Simulation summary

the reaction WF6(g) + 6 Zn(C2H5)2(g) → W(s) + 6 Zn(C2H5)F(g) + 6 C2H4(g) + 3 H2(g)
functional: ωB97M-V with measured sublimation enthalpies
remark: this method missed its lab check
Δ_rH(298 K): 3.47 eV

wurtzite AlN in No. 186, defect pair of Mg substituting for Al and Zn substituting for Al, charge 0, spin 1, about Cs symmetry, nucleus: N with 3 Al at 1.92 to 1.93 Å and 1 Zn at 2.13 Å, 3.36 Å from the atom with the most spin
functional: DD-PBE0 on HSE06 geometries
a_iso(¹⁴N): 7.23 MHz
nitrogen-14 anisotropic hyperfine parameter (A∥ − a)/2: 13.8 MHz
¹⁴N nuclear quadrupole coupling constant: 5.34 MHz
net unpaired spin inside the atomic Voronoi polyhedron: 0.585 electrons

partially F-substituted Ge(111):H (one H per top Ge atom, 0.8 H nm⁻² exchanged for F), reaction H(surface) + HF(g) → F(surface) + H2(g), A = 1.25 nm² per surface cell
functional: rev-vdW-DF2//r2SCAN+rVV10
remark: r2SCAN+rVV10 missed its lab check on metals
cumulative average reaction energy up to this coverage, starting from zero: -0.43 eV

reaction Ir(MeCp)(cod)* → Ir(cyclo[C(CH2)CHCHCHCH])(cod)* + H* on Ir(211) precovered with 7.7 O per nm², 1.82 nm² cell, cod: 1,5-cyclooctadiene
functional: RPBE//rev-vdW-DF2
remark: an adsorbed state may be short-lived
forward activation barrier from the adsorbed reactant: 3.03 eV

a-InZnO (In:Zn = 2:1), O atom (bonded to 2 In and 1 Zn at 1.98 to 2.16 Å), defect-free quenched configuration #4
functional: r2SCAN with semicore states
remark: such values missed their lab check; a learned potential made the glass
¹⁷O QCC (C_Q): 5.40 MHz

HfAl2O5 in the amorphous state, one N2 molecule, at one cell's bottleneck, in a ring of 4 Al, 2 Hf and 6 O atoms, centred 1.58 Å from the nearest atom of the undisturbed glass, closest contact N to O 2.06 Å
functional: rev-vdW-DF2 on r2SCAN+rVV10 geometries
remark: not checked against measurements; a learned potential made the glass; bonds of the glass change; for the intact gas, which may also react with the glass; the gas is partly an ion, which semilocal DFT favours; one of the path's saddles is unconfirmed, so the barrier may be too low; a lower path may be missing
activation energy for permeation, from the gas phase to the top of the easiest path through the glass: 5.59 eV
energy barrier for diffusion along the easiest path through the glass (highest point minus lowest-energy site): 3.64 eV

bare Cu(100), one impact of a neutral 25 eV Ar atom, incident along the normal, on a line that passes 0.95 Å from Cu at the top and 1.75 Å from Cu at the top, slab at 0 K, depths below the host's highest atom, negative above it
functional: r2SCAN molecular dynamics
remark: one trajectory, not a mean
depth of the impinging particle after 35.8 fs of simulation time: -0.66 Å
depth of the impinging particle after 48.7 fs of simulation time: -0.47 Å
depth of the impinging particle after 87.3 fs of simulation time: -1.41 Å
depth of the impinging particle after 103.9 fs of simulation time: -2.05 Å
depth of the impinging particle after 120.1 fs of simulation time: -2.69 Å
depth of the impinging particle after 152.6 fs of simulation time: -3.96 Å

gaseous InCl(NMe2), name: chloro(dimethylamido)indium
functional: binary-encounter-Bethe (BEB) theory on G0W0 levels//ωB97X-D3(BJ)
remark: not checked against measurements
k_iz (Maxwellian, T_e = 2 eV): 7.5e-16 m³/s
k_iz (Maxwellian, T_e = 3 eV): 5.1e-15 m³/s
k_iz (Maxwellian, T_e = 5 eV): 2.8e-14 m³/s
k_iz (Maxwellian, T_e = 10 eV): 1.3e-13 m³/s

ferroelectric orthorhombic HfO2, W substituting for Hf, total magnetization (μB): 0 for q = -4, 1 for q = -5
functional: r2SCAN
remark: one charge is never the lowest (negative U); an unsure charge correction; one charge would lose its carrier to a band; the host itself traps this carrier about as well; this method missed its lab check
(4−/5−) CTL above the VBM: 5.00 eV
(4−/5−) CTL below the CBM: -0.06 eV

cubic GaP, Nb substituting for Ga, charge +1, spin 1/2, about D2d symmetry, nucleus: P with 3 Ga at 2.39 to 2.41 Å and 1 Nb at 2.42 Å, 2.42 Å from the atom with the most spin, mean of 4 alike
functional: DD-PBE0 on HSE06 geometries
net unpaired spin inside the atomic Voronoi polyhedron: 0.011 electrons

non-crystalline InGaZnO4 carrying 6.9 OH per nm² of surface, C atom (in C8H23N2Si; bonded to 2 H, N and C; one of 4 alike) of reacted SiH2(NEt2)2 (turned into C8H23N2Si (with H from the slab, on Ga and O)), adsorbed at an areal density of 0.43/nm²
functional: r2SCAN+rVV10
remark: one small patch, and a learned potential made the glass; the surface is metastable, as it has a lower form; other products may be lower
C-H bond length (min): 1.09 Å
length of the longest carbon–hydrogen bond: 1.10 Å
length of the C–N bond: 1.48 Å
d_C-C: 1.52 Å
height along the surface normal, measured from the adsorbate-free slab's topmost heavy atom: 1.1 Å

V_O–H pair near the amorphous Al2O3/1L MoS2 heterointerface, within non-crystalline Al2O3, 1.5 Å from interface no. 1
functional: HISS
remark: one site in one model; not checked against measurements
binding energy of H relative to a free H atom (positive if bound), charge state +1 before and after binding: 3.95 eV